DFT results

[DFT-r2SCAN] CNTi₂ [I4₁/amd], silicon atom occupying a nitrogen lattice site (Si_N), alloy with ordered site occupancies (remark: not checked against measurements): dissolution energy of Si with bulk Si and N₂ as reference states = 6.41 eV
[HSE06 on r2SCAN geometries] added Al atom in a-GeO₂, charge state +3, EF at midgap, averaged over the lowest-energy site of each cell (remark: not checked against measurements; a learned potential made the glass): solution energy relative to a free Al atom = -6.17 eV
[r2SCAN on r2SCAN+rVV10 geometries] amorphous-phase Al₂SiO₅, one H2O molecule, deepest energy well in a single cell, centered 2.23 Å from the closest atom of the undisturbed matrix, with a closest contact of 1.61 Å between H and O (remark: not checked against measurements; a learned potential made the glass; bonds of the glass change; for the intact gas, which may also react with the glass): incorporation energy relative to the isolated gas species (negative if bound) = -1.50 eV
[optB86b-vdW on r2SCAN geometries] NTi [Fm3̄m], ruthenium atom occupying a titanium lattice site (Ru_Ti) (remark: not checked against measurements): heat of solution of ruthenium (references: bulk Ru and bulk Ti) = 4.98 eV
[PBE0-D3(BJ) on r2SCAN+rVV10 geometries] amorphous Si₄₀C₄₄H₆₀ (SiC:H, [H] = 42 at.%), one Kr atom, deepest energy well in a single cell, centered 2.44 Å from the closest atom of the undisturbed matrix, with a closest contact of 2.59 Å between Kr and H (remark: not checked against measurements; the glass is a bond-switching model): incorporation energy relative to the isolated gas species (negative if bound) = -0.11 eV
[PBEsol on rescaled RPBE geometries] Fe [Im3̄m], hydrogen interstitial (Hᵢ), FM, lowest-energy site, H coordinated by 4 Fe, relative to H₂ gas: solution energy E_sol excluding zero-point energy = 0.15 eV, energy of solution E_sol corrected for zero-point vibrations using RPBE frequencies = 0.25 eV
[DFT-r2SCAN] one Zn atom inserted into a silicon-rich a-SiN:H network containing 13% hydrogen, charge state +2, EF at midgap, averaged over the lowest-energy site of each cell (remark: not checked against measurements; the glass is a bond-switching model; the glass settled further in some cells): solution energy relative to bulk Zn = 2.79 eV, solution energy relative to a free Zn atom = 1.31 eV
[DD-PBE0 on r2SCAN geometries] added Ru atom in a-Nb₂O₅, charge state +1, EF at midgap, averaged over the lowest-energy site of each cell (remark: not checked against measurements; a learned potential made the glass; charge or spin leaves the guest in some cells; an electronic state is unsure): solution energy relative to a free Ru atom = -4.95 eV